* 4H-SiC in P63mc, F on C's site next to a vacancy of Si, 4H polytype, charge +1, spin 1, on the hexagonal site of Si and the quasi-cubic site of C, about Cs symmetry, nucleus: Si with 4 C at 1.83 to 1.91 Å, 1.83 Å from the atom with the most spin, mean of 2 alike, the lower in isotropic coupling's size of 2 such: DFT-HSE06 net spin on the atom (in its Voronoi cell) 0.005 electrons, net s spin on the atom (in its PAW sphere) -0.003 electrons, net p spin on the atom (in its PAW sphere) -0.005 electrons, net d spin on the atom (in its PAW sphere) 0.007 electrons
* amorphous InGaZnO4, O atom (neighbours Ga at 1.91 Å (which has 5 O), Zn at 2.11 Å (4 O), In at 2.12 Å (6 O), In at 2.44 Å (6 O)), defect-free, quenched sample 7, 1 eV broadening, energy scale calibrated to ZnO's measured peak: r2SCAN with half a core hole (remark: not checked against measurements; a learned potential made the glass) peak cross-section of the O K-edge absorption (1st of 2 peaks) 1.16 Mb, peak cross-section of the O K-edge absorption (2nd of 2 peaks) 0.32 Mb
* the reaction Si2* → 2 Si* on Co/Si-terminated CoSi(100): r2SCAN+rVV10//rev-vdW-DF2 (remark: not checked against measurements; the slab's lower magnetic state isn't used) reaction energy (each species adsorbed separately) 0.32 eV
* InAs (F-43m) with Tl on 3.12% of the In sites (5.6×10²⁰ cm⁻³), periodic array of neutral dopants, at the undoped r2SCAN+rVV10 lattice, site symmetry -43m: DFT-r2SCAN (remark: not checked against measurements) mean nearest-neighbor distance of Tl 2.682 Å, displacement of Tl from the lattice site 0.00 Å, mean nearest-neighbor distance of the replaced atom in the undoped host 2.634 Å
* W (110), bare, inhibitor layer of benzoic acid (bound by PhCOOH → C7H5O2* + ½ H2), 1.48 nm² cell: r2SCAN+rVV10 (remark: this method missed its lab check on layers' densities and losses) reaction energy per added molecule (from 0 to 0.7 per nm²) -4.40 eV, reaction energy per added molecule (from 0.7 to 1.3 per nm²) -4.75 eV, reaction energy per added molecule (from 1.3 to 2 per nm²) -4.76 eV, reaction energy per added molecule (from 2 to 2.7 per nm²) -1.25 eV
* alpha-aluminum(III) oxide, antimony substituting for aluminum, net spin 0 μB at charge +2 and 1 μB at charge +1: DD-r2SCAN (remark: one charge is never the lowest (negative U); from an extrapolated curve; such barriers missed their lab check, and real ones can be far lower) classical capture barrier from the configuration-coordinate curves (electron capture at charge +2) 0.82 eV
* the gas-phase reaction Mo(NEt2)5 → MoH(NEt2)4 + EtN=CHMe: r2SCAN-D4//PBE0-D3(BJ) (remark: not checked against measurements) activation enthalpy at 298 K (one step) 153.6 kJ/mol
* bare Mo(110) versus amorphous SiO2 with 4.1 OH per nm², initial uptake of MoCl5 after the inhibitor ethanol (100 Pa; a layer with a one-molecule gap in each cell wherever it stays), precursor at 10 Pa: transition-state theory on r2SCAN+rVV10 (no better than guessing on published processes) (remark: this method missed its lab check on sticking probabilities; first steps on ideal surfaces, not a film's selectivity; one patch of a glass that a learned potential made; the slab has a lower form; this approach missed its lab check on selectivity; uptake on Mo(110) is rough) log10 of the uptake rate on Mo(110) over that on SiO2 (250 °C) 1.0